Computed values

[harmonic transition-state theory on RPBE//rev-vdW-DF2] splitting of surface-bound CH3OH into surface-bound CH3O and one H adatom on Ru(10-15) with C6H5C2H5 preadsorbed at an areal density of 1.8 nm⁻², 1.69 nm² cell, PhEt: ethylbenzene (remark: any barrier to entering the layer is left out): base-10 logarithm of the reaction probability per incident gas molecule at 300 °C, if not blocked by the layer = -5.7
[RPBE on r²SCAN geometries] vanadium mononitride (P-6m2), vacancy-mediated migration of scandium, V-site substitutional–vacancy pair, vacancy also on the V site (remark: not checked against measurements; a structure wasn't relaxed in its final electronic state; activation energies built on it missed their lab check): E_m in the (001) plane = 2.47 eV, upper bound on the migration barrier for three-dimensional diffusion = 2.69 eV, peak energy of the highest impurity–vacancy exchange step, measured from the most strongly bound impurity–vacancy pair = 1.24 eV
[r2SCAN] cubic boron nitride, vacancy-silicon pair (V_B–Si_B), charge +1, Cs symmetry, atom: the defect's Si, with 4 N as neighbours (remark: the ground state's spin is unsure): highest local vibrational mode (LVM) frequency with only this atom allowed to move = 710 1/cm, second-highest vibrational wavenumber from the single-atom partial Hessian (all other atoms frozen) = 684 1/cm, lowest vibrational wavenumber from the single-atom partial Hessian (all other atoms frozen) = 628 1/cm
[one-shot HSE06 on r²SCAN+rVV10 orbitals and geometries] a free-standing (011) film of 8 cation layers cut from polar orthorhombic (Pca21) Hf0.5Zr0.5O2, polar axis c, Hf and Zr in alternate planes, with 2 × (O replaced by 2 F) on each face per 37 Å² cell (remark: not checked against measurements; includes the effect of the field from its faces' net charge; the bare film is only metastable): formation energy of the F-substituted slab from the clean slab and HF with loss of H2O, per O replaced by 2 F (negative if favourable) = -2.294 eV
[HSE06 on r²SCAN geometries] amorphous InGaO_x (In/Ga = 1/2), Ga atom (bonded to 5 O; 3.26 Å from the defect) at interstitial H (charge -1; as a hydroxyl; nearest metals Ga at 2.5 Å, Ga at 2.6 Å, In at 2.9 Å, In at 3.1 Å and Ga at 3.3 Å) (remark: such values missed their lab check; a learned potential made the glass; it may ionize in a larger cell; metals trap two of the electrons, and in HSE06 such forms are almost never as stable as charge +1): C_Q (e²qQ/h) of ⁷¹Ga = -15.1 MHz
[HSE06] interstitial H near the interface of amorphous Al2O3 on bixbyite In2O3(001), 2.6 Å into the bixbyite In2O3 from interface 2, bonded to 1 O at charge +1, bonded to 1 In at charge -1 (remark: one site in one model; a metastable level; this method missed its lab check): 0/-1 ionization level above the VBM of bixbyite In2O3 = 2.18 eV, transition level below conduction band of bixbyite In2O3 (0/-1) = 0.42 eV, E(0/-1) − E_V, with E_V of amorphous Al2O3 = 1.74 eV, (0/-1) charge transition level below the CBM of amorphous Al2O3 = 3.70 eV
[rev-vdW-DF2] cyclo[CH(O)CHCHCHCH]* + * → cyclo[CCHCH(O)CHCH]* + H* over Rh(100) (remark: not checked against measurements): reaction energy with each species adsorbed separately = 0.45 eV
[PBEsol on r²SCAN geometries] Ta4N5 (tantalum nitride) (I4/m), cadmium on the nitrogen site (Cd_N), most favorable crystallographically distinct site, rich conditions limited only by the pure elements or spontaneous vacancies, no other intermetallics or compounds included (remark: not checked against measurements): solution energy of Cd under Ta-rich conditions, relative to bulk Cd = 3.22 eV, solution energy of Cd under N-rich conditions, relative to bulk Cd = 5.49 eV
[TASK on r²SCAN geometries] heavily vanadium-doped ZnO (P63mc, 6.25% of the zinc replaced, 2.6×10²¹ dopant atoms/cm³), non-SOC calculation, ordered array of neutral impurities, host at its undoped r2SCAN lattice constants (remark: not checked against measurements; dopant states pin the Fermi level, so the carrier count is an estimate): V contribution to the conduction band minimum = 1.7 %, spin splitting at the bottom of the conduction band (E_minority − E_majority) = 0.096 eV
[HSE06] interstitial O near the interfaces of Hf0.5Zr0.5O2 over SiO2 on Si(001), 0.1 Å into the Si from interface 4, the lower (001) face of Si against SiO2, bonded to 2 Si at charge 0, bonded to 2 Si at charge -2, Fermi level at the VBM of Si, against O2 molecules (remark: one site in one model; the defect moves or rebonds away from this site; not converged with the cell's size; not checked against measurements): ΔE_f, charge state -1 = -2.03 eV
[PBE0-D3(BJ)/SMD//B3LYP-D4] the aqueous cleavage of the In-N bond of In(OH)2(H2O)-NH2 (a cluster model of InN) by HBr, 3 further explicit waters, etchant at 1 mol/L, its parts already together, a path on which the metal first binds the new group (remark: this method missed its lab check; the change with temperature is unreliable; the metal has fewer neighbors than in many solids, so may react far more easily than its film; the metal may hold too few waters; ωB97M-V's barriers on metals are below measured ones): lg(k/s⁻¹) per bond from Eyring theory at 80 °C and c(preassociated etchant) = 1 mol/L = 6.1
[ωB97X-D3(BJ)] gaseous Ge(hmds)(OH)⁺, doublet, cation of: (bis(trimethylsilyl)amido)(hydroxo)germanium: net atomic charge of germanium in the Hirshfeld scheme = 0.50 e, Hirshfeld group charge of the hmds ligand = 0.60 e, Hirshfeld partial charge of the OH fragment = -0.10 e, Hirshfeld spin population ρ_spin(Ge) = 0.07, Hirshfeld spin population on the bis(trimethylsilyl)amido ligand = 0.90, spin population (Hirshfeld) of the hydroxido ligand = 0.04